DFT results

At the G₀W₀@r²SCAN (with r²SCAN's spin-orbit coupling added) level, Cd3ZnSe4 in P-43m shows a minimum vertical band gap from one-shot GW with spin-orbit coupling of 1.77 eV and a computed energy of the minimum direct gap above Eg in G₀W₀ with SO coupling of 0.00 eV.

According to r²SCAN+U, ZnFe(CO3)2 in R-3 has an atomic volume of 9.6 Å³ per atom.